Relaxed structures from a DFT study of gaseous Cu(acac)(py); name: (acetylacetonato)(pyridine)copper

They can include metastable forms and fragments. An ion may have rearranged or come apart. Learned potentials proposed many of the starting structures.

The neutral form of Cu(acac)(py) (10 C, 1 Cu, 12 H, 1 N and 2 O atoms, singlet), relaxed in ωB97X-D3(BJ):
26
pbc="F F F"
Cu -0.272 -0.397 -0.792
C 3.398 -2.133 -1.814
C 2.378 -1.339 -1.022
O 1.218 -1.306 -1.547
C 2.79 -0.732 0.178
C 1.998 0.048 1.061
C 2.667 0.606 2.306
O 0.779 0.329 0.918
H 4.39 -2.146 -1.342
H 3.479 -1.704 -2.824
H 3.035 -3.167 -1.928
H 3.834 -0.877 0.46
H 2.128 0.24 3.194
H 2.574 1.704 2.298
H 3.728 0.332 2.387
C -3.1 0.141 -1.302
C -4.356 0.679 -1.036
C -4.528 1.435 0.124
C -3.436 1.623 0.969
C -2.213 1.051 0.629
N -2.051 0.322 -0.488
H -2.917 -0.457 -2.197
H -5.18 0.504 -1.73
H -5.501 1.871 0.364
H -3.522 2.208 1.888
H -1.319 1.163 1.248

The cation of Cu(acac)(py) (10 C, 1 Cu, 12 H, 1 N and 2 O atoms, charge +1, doublet), relaxed in ωB97X-D3(BJ):
26
pbc="F F F"
Cu 0.744 0.139 -0.242
C 2.885 0.694 3.212
C 1.704 0.433 2.327
O 1.961 0.431 1.064
C 0.43 0.212 2.867
C -0.727 -0.04 2.114
C -2.046 -0.263 2.799
O -0.776 -0.103 0.83
H 3.651 -0.074 3.022
H 3.325 1.667 2.946
H 2.614 0.69 4.275
H 0.331 0.238 3.952
H -1.959 -0.209 3.891
H -2.438 -1.249 2.509
H -2.763 0.495 2.449
C 0.772 -0.005 -3.102
C 0.267 -0.165 -4.384
C -1.097 -0.421 -4.538
C -1.904 -0.506 -3.404
C -1.326 -0.334 -2.153
N -0.012 -0.088 -2.011
H 1.834 0.196 -2.935
H 0.936 -0.089 -5.243
H -1.526 -0.554 -5.535
H -2.975 -0.704 -3.481
H -1.906 -0.391 -1.23

The anion of Cu(acac)(py) (10 C, 1 Cu, 12 H, 1 N and 2 O atoms, charge -1, doublet), relaxed in ωB97X-D3(BJ):
26
pbc="F F F"
Cu 0.441 -0.723 -0.03
C 1.234 -0.314 -4.185
C 0.666 0.069 -2.824
O 0.925 -0.756 -1.899
C -0.068 1.263 -2.726
C -0.67 1.779 -1.537
C -1.427 3.101 -1.653
O -0.637 1.253 -0.409
H 0.837 -1.301 -4.473
H 2.328 -0.412 -4.102
H 0.993 0.417 -4.971
H -0.187 1.848 -3.641
H -2.469 2.941 -1.332
H -1.42 3.518 -2.67
H -0.979 3.828 -0.957
C 0.779 -2.303 2.404
C 0.624 -2.609 3.733
C -0.118 -1.75 4.6
C -0.666 -0.58 3.98
C -0.472 -0.335 2.645
N 0.249 -1.17 1.802
H 1.348 -2.963 1.742
H 1.083 -3.529 4.114
H -0.258 -1.969 5.662
H -1.25 0.142 4.562
H -0.886 0.556 2.165
